First-principles data

compound  system  theory  effective coordination number around Pr  average bond distance of Pr to its bonded neighbors [angstrom]  effective coordination number around Zr  average bond distance of Zr to its bonded neighbors [angstrom]  effective coordination number around O  average bond distance of O to its bonded neighbors [angstrom]
tetragonal (P42/nmc) phase of ZrO2 doped with Pr on 12.5% of cation sites, with 3.12% of the O sites vacant for charge compensation  stress-free, one quasi-random Zr28Pr4O62 cell  r²SCAN+rVV10  7.7  2.412  6.8  2.160  3.4  2.178